* bare Mo(110) facet, reaction Ru(dmbd)(CO)3 → Ru(dmbd)(CO)2* + CO* (dissociative adsorption; dmbd = 2,3-dimethylbutadiene), 1.12 nm² slab cell: r2SCAN+rVV10 Bader charge of the reacting Mo atom at the transition state 0.60 e, Bader charge of the reacting Ru atom at the transition state 0.57 e, Bader charge of the reacting C atom at the transition state 0.21 e